Q: What does r2SCAN+rVV10 give for Ce1 Cs2 F6 (Cmcm)?
A: The magnetic moment is 0.00 μB/atom.